Simulation summary

Calculations on CH3CH2OH* dissociation to CH2CH2OH* + H* on C6H6/Mo(110) with 1.7 C6H6 species/nm² (1.75 nm² of surface per periodic cell) with optB88-vdW//rev-vdW-DF2 (remark: the same calculation in rev-vdW-DF2 missed its lab check on clean surfaces' barriers) yield an activation barrier from the adsorbed reactant of 0.75 eV and a reverse activation barrier from the separately adsorbed products of 1.21 eV. With optB88-vdW//rev-vdW-DF2, we obtain for the step CH3C(CH)CH2* → CH3CCH2* + CH* on the (001) surface of η2-CuAl (b < c < a) with Al/Cu termination (remark: the same calculation in rev-vdW-DF2 missed its lab check) an activation barrier from the adsorbed reactant of 2.35 eV. With RPBE//rev-vdW-DF2, we obtain for SiF2CH3(a) → SiFCH3(a) + F(a) on the Pt(111) facet an activation barrier from the adsorbed reactant of 1.76 eV. Calculations on surface decomposition of AlHCl2* to AlCl2* + H* on the Al termination of NiAl(100) with rev-vdW-DF2 (remark: this method missed its lab check) yield an activation barrier from the adsorbed reactant of 0.40 eV and an energy of the transition state relative to the gas-phase reactant of -2.19 eV. With rev-vdW-DF2, we obtain for the reaction IrO(CH2CHCHCH2)* → Ir(CH2CHCHCH2)* + O* on Ir(100) (remark: this method missed its lab check) an activation barrier from the adsorbed reactant of 0.64 eV. Calculations on SiHOC(CH3)(CHC(CH3)(O))* → acac* + SiH* on Rh(100) (acac: acetylacetonate) with optB88-vdW//rev-vdW-DF2 (remark: the same calculation in rev-vdW-DF2 missed its lab check; the barrier may be too low, as DFT didn't follow the whole path) yield an activation barrier from the adsorbed reactant of 0.31 eV. Calculations on the reaction Ni(Me-amd)2* → Ni(CH3NC(CH3)NCH2)(Me-amd)* + H* on Ni/Si-terminated NiSi(111) precovered with 5.2 Cl per nm² (1.54 nm² cell, Me-amd: N,N'-dimethylacetamidinate) with rev-vdW-DF2 (remark: this method missed its lab check on clean surfaces' barriers; the layer rearranges into a higher form than its reference, and a lower one may exist; the search may have missed a lower arrangement of the layer) yield an activation barrier from the adsorbed reactant of 1.12 eV, an energy of the transition state relative to the gas-phase reactant of -2.79 eV and an energy of the transition state less that on the clean surface, both relative to the gas of 0.68 eV. Calculations on CH3CH(CH3)OH* dissociation to CH3CH(CH3)O* + H* on PF3/Ru(0001) with 2.9 PF3 species/nm² (1.02 nm² of surface per periodic cell) with optB88-vdW//rev-vdW-DF2 (remark: the same calculation in rev-vdW-DF2 missed its lab check on clean surfaces' barriers) yield an activation barrier from the adsorbed reactant of 0.84 eV and an energy of the transition state less that on the clean surface, both relative to the gas of -0.16 eV. Calculations on Al(C2H5)3* → Al(C2H5)2* + C2H5* on Cl-precovered, Al-terminated RuAl(100) (5.6 Cl/nm²) (1.07 nm² of surface per periodic cell) with optB88-vdW//rev-vdW-DF2 (remark: the same calculation in rev-vdW-DF2 missed its lab check on clean surfaces' barriers; the search may have missed a lower arrangement of the layer) yield an activation barrier from the adsorbed reactant of 0.26 eV. With RPBE//rev-vdW-DF2, we obtain for the reaction SiH3Cl* → SiH2Cl* + H* on Si-terminated C54-TiSi2(111) precovered with 15.4 F per nm² (1.36 nm² cell) (remark: the surface itself rearranges; the layer rearranges into a lower form than its reference; the layer has a lower arrangement that the search missed; the barrier may be too high, as the path starts above the reactants' lowest state; counts from the reactant's rearranged layer; the top may be too high, as its layer is in a higher form than the reactant's; may include a further rebuilding of the surface) an activation barrier from the adsorbed reactant of 3.12 eV. Calculations on cyclo[CH(SiH2)CHCHCHCH]* splitting into cyclo[CH(SiH)CHCHCHCH]* and H* on Si-terminated HfSi(210) (lattice axes b < c < a) with optB88-vdW//rev-vdW-DF2 (remark: the same calculation in rev-vdW-DF2 missed its lab check) yield an activation barrier from the adsorbed reactant of 0.32 eV. With RPBE//rev-vdW-DF2, we obtain for the reaction Hf(NH2)Br3* → HfBr3* + NH2* on Hf/N-terminated HfN(100) an activation barrier from the adsorbed reactant of 1.51 eV. With RPBE//rev-vdW-DF2, we obtain for the reaction Co(CH2CHCH2)(CO)3* → Co(CO)3* + CH2CHCH2* on Si-terminated CoSi2(111) precovered with 6.1 I per nm² (1.49 nm² cell) (remark: the barrier may be far too high, as the path may not begin at the reactant's lowest pose; the layer rearranges into a higher form than its reference, and a lower one may exist; the search may have missed a lower arrangement of the layer; a lower path may have been missed; the reactant is unbound in this method, so this means little) an activation barrier from the adsorbed reactant of 3.42 eV.